Simulation summary

Y₂NaAgS₄ (space group Pm) by hybrid DFT (HSE06) (remark: doubtful: it includes the strain energy of another functional's geometry) => E_mix (ref. YAgS₂ and YNaS₂, both P2/m) 5.432 meV per atom